| crystal | system | method | result |
|---|---|---|---|
| Mg_6 cluster on 1L-MoSe2 | lowest flat-lying form | r2SCAN+rVV10 | shortest Mg-Mg distance in the cluster 3.07 Å; shortest adsorbate–Se(surface) distance 2.83 Å; q_B(cluster) 3.62 e; Hirshfeld net spin population N↑ − N↓ of the cluster 0.0 μB; metal–support adhesion energy of the whole cluster, with the free cluster held in its adsorbed shape (positive if bound) 3.34 eV |
| 3-atom Mg cluster on bare W-terminated WC(0001) | lowest flat-lying form | r2SCAN+rVV10 | shortest Mg-Mg distance in the cluster 2.97 Å; shortest adsorbate–W(surface) distance 2.92 Å; Hirshfeld net spin population N↑ − N↓ of the cluster 0.5 μB; metal–support adhesion energy of the whole cluster, with the free cluster held in its adsorbed shape (positive if bound) 5.90 eV |